Calculated properties

Compound, Symmetry, Theory, ΔE_f [eV atom⁻¹]
NaFe3Pd4, "Pmmm, No. 47", r²SCAN, -0.04
Tl2CoMnCl6, "P4/mmm, No. 123", r²SCAN+U+rVV10, -1.28
K2CoMnSe4, "C222, No. 21", r²SCAN, -0.84
CoTcCl6, "R3, No. 146", r²SCAN+U+rVV10, -1.01
TlNiO3, "R3, No. 146", r²SCAN+U+rVV10, -0.88
TaOS, Pmmn, r²SCAN+rVV10, -1.82
YBiO2Br2, "P4/nmm, No. 129", r²SCAN+rVV10, -2.28
AgAuCl4, "P21/c, No. 14", rev-vdW-DF2, -0.48
RaCa(CO3)F2, "P63/mmc, No. 194", r²SCAN, -3.07
Y2PtTl, "P21/m, No. 11", r²SCAN, -0.91
Ir2Si, "Pnma, No. 62", r²SCAN, -0.49
Nb2AgC, "P63/mmc, No. 194", r²SCAN, -0.27